| crystal | symmetry | functional | result |
|---|---|---|---|
| Sr2CeO4 | Pbam | hybrid DFT (HSE06) | calculated smallest direct band-gap energy Eg,dir 4.38 eV; calculated band gap with SOC 4.15 eV; crystal density 5.55 g/cm^3; energy relative to competing phases -36 meV/atom |
| Ag2CdSnSe3S | Pc, no. 7 | hybrid DFT (HSE06) | calculated smallest direct band-gap energy Eg,dir 1.20 eV; calculated band gap with SOC 1.13 eV |
| Cd3BeO4 (cadmium beryllium oxide) | Pmn21, no. 31 | hybrid DFT (HSE06) | calculated smallest direct band-gap energy Eg,dir 1.85 eV; calculated band gap with SOC 1.85 eV; crystal density 6.47 g/cm^3; energy relative to competing phases 75 meV/atom |
| zirconium molybdenum phosphate | Pbcn, no. 60 | hybrid DFT (HSE06) | calculated smallest direct band-gap energy Eg,dir 4.84 eV; calculated band gap with SOC 4.83 eV; crystal density 3.29 g/cm^3; energy relative to competing phases -24 meV/atom |